Calculated properties

We ran rev-vdW-DF2 on the reaction Ru(Me-amd)2(CO)2* + H* → Ru(Me-amd)(CO)2* + HMe-amd* on Ru(0001) (HMe-amd: N,N'-dimethylacetamidine, Me-amd: N,N'-dimethylacetamidinate) (remark: this method missed its lab check; the saddle is only one stage's, and another may be higher; DFT didn't follow the whole path) and found that its energy barrier measured from the isolated adsorbed reactants is 0.79 eV.